| crystal | case | method | remark | result |
|---|---|---|---|---|
| β-Si3N4(0001) with 6.0 OH/nm² and 6.0 NH/nm² | reaction C4H12NSi* + H2O → C4H13NOSi + H* at a full inhibitor layer of bis(dimethylamino)dimethylsilane (bound by SiMe2(NMe2)2 + H* → SiC4H12N* + C2H7N; 2.0 per nm²), 1.50 nm² cell | optB88-vdW//r2SCAN+rVV10 | r2SCAN+rVV10 missed its lab check on layers' densities and losses; the slab has a lower form | activation barrier (from the adsorbed state) 1.50 eV; transition-state energy (relative to the separated reactants) 1.10 eV; reaction energy (from the separated reactants to the adsorbed products) -0.35 eV; reaction energy (from the separated reactants to the separated products) 0.86 eV; desorption energy of the gaseous product 1.21 eV |
| Si(100)-(2×1) with two H per dimer, one on each dimer atom | reaction Si-H* + MoO2Br2 → Si-(MoO2Br2·H)*, 1.18 nm² cell | optB88-vdW//r2SCAN+rVV10 | r2SCAN+rVV10 missed its lab check on barriers | activation barrier (from the adsorbed state) 0.76 eV; transition-state energy (relative to the separated reactants) 0.20 eV |
| bare silicon (001) wafer surface, 2×1 reconstructed | reaction Si2H6(g) → Si2H5* + H* (dissociative adsorption; Si2H5 goes to the Ge atom and H to the Si atom) at the two atoms of one dimer (bare Si and bare Ge), 2.36 nm² cell | r2SCAN+rVV10 | this method missed its lab check on barriers | activation barrier (from the adsorbed state) 0.30 eV; transition-state energy (relative to the separated reactants) -0.38 eV; reverse barrier 1.85 eV; overall barrier (largest rise from any state to a later one) 0.30 eV |
| amorphous SiO2 with 4.1 OH per nm², carrying the product of O-H* + Mo(PhEt)2 → O-Mo(PhEt)(PhEt·H)* | reaction Mo(PhEt)(PhEt·H)* + H2 → MoH(PhEt)(PhEt·H)* + H* (with that H on an atom that held the fragment), 1.45 nm² cell | r2SCAN+rVV10 | not checked against measurements; a lower path may exist; a structure isn't fully relaxed; one patch of a glass that a learned potential made; the precursor's own reaction is doubtful; the saddle covers only part of the step; the slab has a lower form | activation barrier (from the adsorbed state) 1.07 eV; transition-state energy (relative to the separated reactants) 1.00 eV |
| amorphous HfO2 with 6.7 OH per 100 Å² of surface | reaction SiPh(OMe)3 → SiPh(OMe)2* + OMe* (SiPh(OMe)3 = trimethoxy(phenyl)silane), 1.19 nm² cell | optB88-vdW//r2SCAN+rVV10 | r2SCAN+rVV10 missed its lab check on barriers; a lower path may exist; a proton moves first, over the path's highest saddle; includes a surface proton's move; one patch of a glass that a learned potential made; other bonds change too | activation barrier (from the adsorbed state) 0.03 eV |
| bare TiN(100) | reaction [C4H9S]* + Ru(chd)(CO)3 → [C4H9S]Ru(chd)(CO)2* + CO (Ru(chd)(CO)3 = tricarbonyl(1,3-cyclohexadiene)ruthenium) at a full inhibitor layer of butanethiol (bound by BuSH → C4H9S* + ½ H2; 5.6 per nm²), 1.78 nm² cell | rev-vdW-DF2//r2SCAN+rVV10 | not checked against measurements; from a constrained structure, not a true saddle; its electronic state is in doubt; the reference layer relaxed to a lower form | activation barrier (from the adsorbed state) 5.97 eV |
| hydroxylated wurtzite ZnO(0001), with 5.6 bridging OH per nm² | reaction O-H* + WF6 → O-WF5* + HF (first ligand exchange), 1.08 nm² cell | HSE06-D3(BJ)//r2SCAN+rVV10 | r2SCAN+rVV10 missed its lab check on barriers; a higher saddle may lie on the way; a more strongly bound state lies off this path; other bonds change too; the polar slab has an unscreened field | activation barrier (from the adsorbed state) 1.69 eV |
| a-AlOF | ligand transfer F* + SiCl4 → Cl* + SiFCl3, which hands Cl to a top Al atom (originally bonded to 4 F and 2 O), 1.39 nm² cell | r2SCAN+rVV10 | this method missed its lab check on barriers; a lower path may exist; one site of one small amorphous model; the starting site has a lower form | activation barrier (from the adsorbed state) 1.20 eV; transition-state energy (relative to the separated reactants) 0.68 eV; reverse barrier (from the adsorbed products) 1.61 eV; overall barrier (largest rise from any state to a later one, desorption included) 1.20 eV |
| α-phase Al2O3(0001) surface after hydroxylation, with an areal density of bridging OH of 15.3 nm⁻² | reaction O-H* + TiCl4 → O-TiCl3* + HCl (first ligand exchange), 1.37 nm² cell | ωB97M-V//r2SCAN+rVV10 | r2SCAN+rVV10 missed its lab check on barriers | activation barrier (from an intermediate) 0.70 eV; transition-state energy (relative to the separated reactants) -0.76 eV; reverse barrier (from an intermediate) 0.76 eV; overall barrier (largest rise from any state to a later one, desorption included) 1.08 eV |